DFT results

HISS predicts that orthorhombic Ta2Ru2GaAl (No. 38) has a volume of 14.9 Å3/atom.

r2SCAN+SOC predicts that monoclinic Ca2PtAu (No. 11) has a volume of 23.9 Å3/atom.